crystal & system & method & remark & result \\
\hline
non-crystalline Ta$_2$O$_5$ carrying 4.7 OH per nm² of surface & Cl atom (in Cl4Ta; bonded to Ta; accepting an H bond from O; one of 4 alike) of the adsorbed product of the step O-H* + TaCl5 → O-TaCl4* + HCl, surface coverage 0.79 nm⁻² & r²SCAN+rVV10 & one small patch, and a learned potential made the glass; the surface is metastable, as it has a lower form; the product may have lower forms & internuclear distance of the chlorine-tantalum bond 2.40 Å; d(H···A) of the H-bond accepted from O 2.20 Å; height z (z = 0 at the top heavy atom of the adsorbate-free surface) 0.4 Å \\
clean, distorted cubic TaN(100) surface & Cl atom (bonded to Ta of the surface) of reacted GaCl3 (split into Cl2Ga (on Ta) and Cl (on Ta)), surface coverage 0.65 nm⁻² & r²SCAN+rVV10 & the thin slab distorts; the surface is metastable, as it has a lower form; other products may be lower & distance from adsorbate Cl to the bonded surface Ta atom 2.39 Å; height z (z = 0 at the top heavy atom of the adsorbate-free surface) 1.9 Å \\